Calculations on SnInMg₂Sr (space group Fmm2) with vdW-DF-cx yield a theoretical band gap Eg of 0.0 eV.

With r2SCAN+D3(BJ), we obtain for GaCl2Br (space group C2/m) (at 3 GPa) a theoretical band gap Eg of 4.2 eV.

Calculations on FeCoAl2 (space group Fm-3m) (at 15 GPa) with HSE12 yield a theoretical band gap Eg of 0.0 eV.

With DFT-PBEsol, we obtain for K2ThSnSe2S2 (space group P2/m) a theoretical band gap Eg of 1.2 eV.

With DFT-HSE06, we obtain for B₂Al₄P₅As (space group P3m1) (+0.75% (0001) biaxial strain) a theoretical band gap Eg of 1.4 eV.

Calculations on CaMg₂NBi (space group P4/mmm) (same cell size and shape as CaMg₂NSb) with MN15 yield a theoretical band gap Eg of 1.8 eV.

Calculations on CaBa₂O₃ (space group C2/c) (+3.6% shear, axes [001] and [010]) with DFT (LDA) yield a theoretical band gap Eg of 3.0 eV.

With SCAN0, we obtain for Al₅GaP₃As₃ (space group Pmm2) a theoretical band gap Eg of 2.7 eV.

Calculations on Sc₃S₂ (space group R3̄m) (+4.5% shear, axes [112̄0] and [0001]) with r2SCAN+rVV10 yield a theoretical band gap Eg of 0.0 eV.

With DFT-HSE06, we obtain for AuAg₂MnS₄ (space group I4̄2m) (+1% biaxial strain parallel to (001), zero out-of-plane strain) a theoretical band gap Eg of 0.0 eV.

Calculations on ordered PdAl₀.₅Ga₀.₅ (space group P4/mmm) with HSE12 yield a theoretical band gap Eg of 0.0 eV.

Calculations on Fe₄VNb₃Sb₄ (space group P4̄3m) with r2SCAN+rVV10 yield a theoretical band gap Eg of 0.6 eV.

With HSE06+D3(BJ), we obtain for Zr2Pt2Se7Te (space group P3m1) (+0.5% uniaxial strain along [1-100]) a theoretical band gap Eg of 0.0 eV.

With HISS+SOC, we obtain for NiCuLa₂Sb₂ (space group P6̄m2) a theoretical band gap Eg of 0.0 eV.

Calculations on FeCsF₆ (space group R3̄m) with HISS yield a theoretical band gap Eg of 4.9 eV.

With DFT-HSE06, we obtain for ordered Cs₂S₀.₅Te₀.₅ (space group R3̄m) a theoretical band gap Eg of 2.6 eV.